Simulation summary

## Ti (titanium) (P6₃/mmc), substitutional S on the Ti site at the maximum of the generalized stacking fault energy (GSFE) curve for 1/3[1̄21̄0] slip on the (101̄0) plane
r2SCAN meta-GGA results
remark: this method probably overstates the magnetism
m_S at the fault-plane nearest site: 0.04 μ_B
μ(S) far from the fault: 0.00 μ_B